Computed values

| Crystal | Space group | System | Method | Remark | E_surf [J m-2] |
|---|---|---|---|---|---|
| monoclinic WPt3Ni | C2/c, no. 15 | (110) surface, 8.4 Å film | WC | doubtful: it includes the strain energy of another functional's geometry | 2.69 |
| tetragonal BaPdGeSi2 | I4mm, no. 107 | (100) surface, 8.8 Å film | HSE12s | doubtful: it includes the strain energy of another functional's geometry | 0.77 |
| SrRuAgP | P4/nmm | (100) surface, 6.0 Å film | DFT-r2SCAN | - | 1.19 |
| orthorhombic ordered Hf0.25Ti0.75Si | Pmc21, no. 26 | (010) surface, 10.1 Å film | DFT-HSE06 | doubtful: it includes the strain energy of another functional's geometry | 2.62 |
| Ag6Al | R-3 | (11-20) surface, 7.6 Å film | MACE-MPA-0 (machine-learned potential) | - | 0.87 |
| Gadox (Gd2O2S) | - | (10-11) surface, 8.9 Å film | DFT-HSE06 | doubtful: it includes the strain energy of another functional's geometry | 1.69 |
| VMo | Pm-3m | (110) surface, 8.6 Å film | DFT-PBEsol | - | 2.96 |
| Y5Ir4Ni | P4/mmm | (110) surface, 9.4 Å film | SevenNet-0 (machine-learned potential) | - | 1.04 |